Computed values

Rb2Sc2F4BrCl3 (space group I4mm) was studied in HSE06, where its computed bandgap energy equals 5.64 eV.
CrWCl2F4 (space group C2/m) was studied in r²SCAN, where its net magnetization equals 0.21 μB/atom.
Sb2Se3S (space group Cm) was studied in MS1 (remark: doubtful), where its direction-averaged hole mass m_h (harmonic mean) equals 0.378 mₑ.
Within PBEsol, HfZrO4 (hafnium zirconate) (space group I-4m2) ((001)-plane biaxial strain: -0.75%) is found to have a computed minimum vertical band gap of 4.328 eV.
AcCuTeO6 (space group P312) was studied in r²SCAN+rVV10, where its cell volume per atom equals 13.8 Å³ per atom.
HfRe3S6Te2 (space group P3m1) was studied in rVV10, where its elastic constant C33 equals 56.89 GPa, its elastic constant C44 equals 11.01 GPa and its VRH Poisson's ratio equals 0.366.
In5N4P (space group R3m) (-1.5% strain applied along the [0001] axis) was studied in PET-OMat-S (machine-learned potential) (remark: without LO-TO splitting), where its highest phonon wavenumber at q = 0 (without LO–TO splitting) equals 541 cm⁻¹.
Within HSE12s, SrMgBeN2 (space group I4mm) is found to have a computed bandgap energy of 1.12 eV.
V3C2N (space group Immm) ((001)-plane biaxial strain: +0.5%) was studied in HSE06 (remark: without LO-TO splitting), where its highest phonon wavenumber at q = 0 (without LO–TO splitting) equals 711 cm⁻¹.
Mg3Zn2S3Se2 (space group R3m) was studied in CAM-B3LYP, where its computed bandgap energy equals 5.78 eV.
Within HSE06, Ti3W5 (space group Cmmm) is found to have a computed bandgap energy of 0.00 eV.
CaAg3Si2 (space group Cmmm) (cell parameters taken from CaAg3Ga2) was studied in vdW-DF2, where its N(E) within ~0.2 eV of E_F equals 0.484 states/eV per atom.
MgCdZnTe3 (space group R3m) was studied in evGW0@PBEsol, where its computed minimum vertical band gap equals 2.057 eV.
AgSbF6 (silver(I) hexafluoroantimonate) (space group R-3) (external pressure of 6 GPa) was studied in HSE06 (remark: without LO-TO splitting), where its highest phonon wavenumber at q = 0 (without LO–TO splitting) equals 667 cm⁻¹.
Within rSCAN, Cd3ZnTe2S2 (space group Pmm2) is found to have a direction-averaged hole mass m_h (harmonic mean) of 0.250 mₑ.
Within SevenNet-0 (machine-learned potential), LaYAg2 (space group Amm2) (remark: without LO-TO splitting) is found to have a highest phonon wavenumber at q = 0 (without LO–TO splitting) of 115 cm⁻¹.